tetragonal BeAl2SiN4 (I-42m, tetragonal) by r2SCAN => basal-plane hole effective mass 1.3 m0, hole effective mass along [001] 1.4 m0
hexagonal dilithium peroxide (P-62m, hexagonal) by r2SCAN => basal-plane hole effective mass 3.4 m0, hole effective mass along [001] 1.4 m0
SiOCl2 (P-1) by r2SCAN+rVV10 => effective mass of holes at 20° to the bc-plane normal 3.8 m0, m_h* at 14° from [11−1] 5.3 m0, m_h* at 13° from [011] 11 m0
CuGaICl3 (P1) by r2SCAN+rVV10 => m_h* at 6° from [1−10] 2.6 m0, hole effective mass at 11° from the normal to the ab plane 9.0 m0, m_h* at 12° from [110] 30 m0
trigonal RaRe2O8 (P-3m1, trigonal) by r2SCAN+rVV10 => basal-plane hole effective mass 37 m0, hole effective mass along [001] 2.1 m0
monoclinic ordered Mg0.5Zn0.5F2 (C2/m, monoclinic) by r2SCAN+rVV10 => b-axis hole mass m_h,b 1.5 m0, hole mass 4° off the a-axis 8.6 m0
orthorhombic La2AgScSe5 (Cmc21, orthorhombic) by r2SCAN+rVV10 => hole effective mass along a 0.25 m0, hole effective mass along [001] 0.70 m0, b-axis hole mass m_h,b 1.9 m0
rhombohedral Y2MgNiO6 (R-3, rhombohedral) by r2SCAN+U => basal-plane hole effective mass 2.8 m0, hole effective mass along [001] 0.77 m0